TM run on Sr2PtZn7 [C222], Au substituting for Zn (site 4 of 5), 1 in 21 (remark: doubtful: it includes the strain energy of another functional's geometry) finished: substitution energy E_sub = -0.63 eV
HSE run on InSbTe₂(112̄0) slab [R3m], 8.6 Å film finished: calculated min. direct gap = 0.806 eV
r²SCAN run on Pd₄Ga₃Ge [R3], Pb substitutional on Ga, 1 in 12 finished: unit-cell parameter a = 7.057 Å, lattice parameter c = 8.500 Å, ⟨d⟩ from the doped site to its 13 NNs = 2.956 Å, volume change per atom = 2.822 %
SCAN+rVV10 run on Sc3Au2CuZn3 [P-62m], (10-10) surface, 18.2 Å film finished: calculated bandgap energy = 0.00 eV
r²SCAN run on SrCuInS₃ [Cmcm], Br substitutional on S (5-fold site), 1 in 18 finished: substitution energy E_sub = 0.30 eV
HSEsol run on Zr3NbBi [C2/m], (100) surface, 10.9 Å film finished: DOS within ~0.2 eV of E_F = 0.689 states/eV per atom
r2SCAN+D3(BJ)-ATM run on NbRhAl2 [P4/mmm], (110) surface, 4.1 Å film finished: DOS within ~0.2 eV of E_F = 0.423 states/eV per atom
HSE run on Co₄PtNi(110) slab [Pmm2], 6.2 Å film finished: work function = 4.63 eV
HSE run on Sc₇CBr₁₂ [R3], S substitutional on Br (site 3 of 4), 1 in 24 finished: DOS within ~0.4 eV of E_F = 0.222 states/eV per atom
HSE run on Gd2S3 [Pnma] finished: calculated bandgap energy = 1.16 eV [expt.: Gd2S3 (phase not stated): band gap 2.55 eV]
r²SCAN run on Hf12Al3Sn [P4/mmm], neutral Sn-on-Al antisite (site 2 of 2), 32-atom cell finished: average outward displacement of the defect's nearest neighbors = 0.030 Å, maximum host-atom displacement = 0.051 Å
HSE run on Ba5Ga5Sn [P-6m2], Sr substituting for Ba (14-fold site), 1 in 15 finished: DOS within ~0.4 eV of E_F = 0.321 states/eV per atom
r2SCAN-L run on Ga₄Se₃S [C2/m], two-dimensional crystal, 1 layer (remark: doubtful) finished: ionization energy = 5.91 eV
r²SCAN run on TaTiP2 [Pc] finished: DOS within ~0.4 eV of E_F = 0.622 states/eV per atom, alloy formation enthalpy from the I41md parent compounds TiP and TaP = 15.22 meV atom⁻¹
MACE-MPA-0 (machine-learned potential) run on Hf₃RhS₆(112̄0) slab [R3̄], 9.1 Å film finished: γ_surf = 0.60 J/m^2
HSE run on TaAu₂Cu(110) slab [P4/mmm], 6.2 Å film finished: DOS within ~0.2 eV of E_F = 0.461 states/eV per atom